3C-silicon carbide, (B$_{\mathrm{C}}$ + V$_{\mathrm{C}}$) complex, 3C polytype, charge 0, spin 1/2, about Cs symmetry, nucleus: C with 4 Si at 1.86 to 1.89 Å, 3.56 Å from the atom with the most spin, mean of 2 alike by PBEsol on HSE06 geometries (remark: not a gapped ground state in this method) → ¹³C Fermi contact term a 9.06 MHz, ¹³C anisotropic hyperfine parameter b (A∥ = a + 2b) 1.52 MHz, Voronoi atomic spin population ρ 0.016 electrons
cubic diamond (carbon), (Si$_{\mathrm{C}}$ + C$_{\mathrm{i}}$) complex, charge +1, spin 1/2, about Cs symmetry, nucleus: C with 3 C at 1.40 to 1.49 Å and 1 Si at 1.78 Å, 2.12 Å from the atom with the most spin by DD-PBE0 on HSE06 geometries → ¹³C Fermi contact term a 94.5 MHz, ¹³C anisotropic hyperfine parameter b (A∥ = a + 2b) 11.6 MHz, Voronoi atomic spin population ρ 0.094 electrons